InGaZnO4 in a low-density amorphous state at 5.53 g/cm³, Zn atom (bonded to 4 O at 1.90 to 2.00 Å), undefected host, quenched structure no. 7 by r2SCAN with semicore states (remark: such values missed their lab check; a learned potential made the glass) => C_Q(⁶⁷Zn) 25.2 MHz